DFT results

r²SCAN gives Y4Pt3Au (space group No. 25) an elastic constant (C44) of 44.3 GPa, an elastic constant (C55) of 24.4 GPa and an elastic constant (C66) of 42.9 GPa. r²SCAN predicts that Zr2Co3Si (space group No. 194) has an elastic constant (C11) of 367 GPa, an elastic constant (C12) of 95.9 GPa, an elastic constant (C13) of 123 GPa, an elastic constant (C33) of 339 GPa and an elastic constant (C44) of 57.5 GPa.